{"compound": "silicon (100) surface in the 2×1 reconstruction with one chlorine atom bonded to each dimer atom", "system": "surface Si atom (bonded to 2 Si, and to 2 O of the adsorbate; 1.1 Å below the adsorbate-free surface's top heavy atom) beside intact adsorbed RuO4, θ = 0.85 nm⁻²", "method": "HSE06 ΔSCF on r2SCAN+rVV10 geometries", "remark": "its lab check passed, but had no case like this; at best metastable, as a reacted form is lower; a bond of the surface opens", "Si 2p3/2 XPS binding energy referred to the vacuum level of the surface before adsorption and calibrated to a single measured peak [eV]": 106.48, "Si 2p3/2 CLS relative to the substrate component [eV]": 1.41}
{"compound": "amorphous SiO2 with 4.1 OH groups/nm²", "system": "Si atom (in ClSi; bonded to Cl, and to 3 O of the surface) of the adsorbed product of the step O-H* + (O)2SiCl2* → (O)3SiCl* + HCl (earlier: SiCl4 binds at O-H and loses Cl as HCl, then the grafted group loses Cl as HCl to another O-H), θ = 0.69 nm⁻²", "method": "HSE06 ΔSCF on r2SCAN+rVV10 geometries", "remark": "its lab check passed, but had no case like this; one small patch, and a learned potential made the glass; the surface is metastable, as it has a lower form; the product may have lower forms", "Si 2p3/2 XPS binding energy referred to the vacuum level of the surface before adsorption and calibrated to a single measured peak [eV]": 109.26, "Si 2p3/2 CLS relative to the substrate component [eV]": 0.34}